{"formula": "Cd2SeO", "sg": "P-4m2", "xc": "LAK", "remark": "doubtful: the cell and its end members may not have kept one structure", "mixing energy relative to CdSe and CdO in the F-43m structure [meV/atom]": 104.9}
{"formula": "Cd4SeO3", "sg": "P-43m", "xc": "PBEsol+D3", "mixing energy relative to CdSe and CdO in the F-43m structure [meV/atom]": 57.68}